First-principles data

DFT-LDA predicts that CsTlRuF6 (space group F-43m) (remark: doubtful: it includes the strain energy of another functional's geometry) has a formation energy of -2.33 eV per atom. HSE06 hybrid DFT predicts that Li8SnPbO8 (space group Amm2) has a formation energy of -1.80 eV per atom. MS-PBEl gives Zn3HfSnO7 (space group I4mm) a density of states within about 0.4 eV of the Fermi level of 0.309 states/eV per atom. MACE-MPA-0 (machine-learned potential) gives In2MnHf2S6 (space group C2/m) a volume of 24.5 Å³ per atom. r2SCAN+D3(BJ) gives W4Se5S3 (space group Cm) (-1.5% uniaxial strain along [010]) a longest distance from S to its first shell of neighbours of 2.410 Å and a mean transverse strain of 0.280 %. TM gives Hf3TiSe7Te (space group P3m1) a density of states within about 0.4 eV of the Fermi level of 0.216 states/eV per atom. DFT (PBEsol) gives V3Te (space group I-42m) a lowest optical phonon at the zone centre (negative if imaginary) of -66.27 cm⁻¹. DFT-LDA predicts that ZrAu2Al (space group P63/mmc) (-1.6% biaxial strain in the (0001) plane) has a density of states within about 0.2 eV of the Fermi level of 0.542 states/eV per atom, an energy relative to the unstrained cell of 8.121 meV/atom and a mean in-plane stress, positive in tension of -4.589 GPa. r2SCAN meta-GGA predicts that Nb2Cu (space group I4/mcm) has a density of states within about 0.2 eV of the Fermi level of 0.825 states/eV per atom. DFT (PBEsol) predicts that InGa6P7 (space group I-4m2) (-1% biaxial strain in the (110) plane) has a hole mass (harmonic mean over directions) of 0.219 m_e, an energy relative to the unstrained cell of 1.916 meV/atom and a mean in-plane stress, positive in tension of -1.381 GPa. MACE-MPA-0 (machine-learned potential) gives BaTaRhO6 (space group P312) (remark: without LO-TO splitting) a highest zone-center phonon frequency of 674 cm⁻¹. PET-MAD-S 1.6 (machine-learned potential) gives Sn2Pb3Si3 (space group Amm2) (-1.5% biaxial strain in the (001) plane) an energy relative to the unstrained cell of 3.078 meV/atom and a mean in-plane stress, positive in tension of -1.058 GPa. TASK gives RbCl3 (space group R-3m) (on the lattice of KCl3) a calculated band gap of 3.34 eV. rVV10 gives CH5NSe2 (space group Pc) (at 4 GPa) a volume of 11.9 Å³ per atom. HISS gives MnFe3B4 (space group Cm) (remark: doubtful: it includes the strain energy of another functional's geometry) an energy relative to the Pmm2 order of 4.295 meV/atom. BEEF-vdW gives CuP2VS6 (space group P2/c) (remark: not the ground state) a net magnetic moment of 0.20 μB per atom. PET-OMAD-S+D3(BJ) (machine-learned potential) predicts that MgCd3Zn2Te6 (space group P3m1) has a bulk modulus of 46 GPa. r2SCAN meta-GGA gives Fe3Au5 (space group P2/m) (on the lattice of Fe3Ir5) (remark: doubtful: the cell isn't fully relaxed) a net magnetic moment of 0.00 μB per atom. DFT (PBEsol) predicts that Rh2O3(III)-type diindium trioxide has a lowest optical phonon at the zone centre (negative if imaginary) of 58.81 cm⁻¹. EV93 gives Sr2TiPtO6 (space group Fm-3m) a median energy of the optical transitions of 5.089 eV. r2SCAN meta-GGA gives PtRhCo8 (space group P4/m) (+1% biaxial strain in the (001) plane) a net magnetic moment of 1.67 μB per atom. r2SCAN meta-GGA gives ScTe2 (space group Immm) (+1.5% uniaxial strain along [010]) a density of states within about 0.2 eV of the Fermi level of 0.316 states/eV per atom and a uniaxial stress, positive in tension of 1.458 GPa. HSE06+D3(BJ) predicts that C20H10N4O2 (space group P-1) (at 1 GPa) has a calculated smallest direct gap of 1.797 eV and a hole mass (harmonic mean over directions) of 2.668 m_e. DFT (PBEsol) gives CrMnCo4Al2 (space group R-3m) a density of 7.370 g/cm³, a mean distance to the nearest neighbour of 2.426 Å, a lattice constant a of 3.983 Å, a lattice constant c of 19.52 Å and a mean distance from the Mn site to its 8 nearest neighbours of 2.451 Å.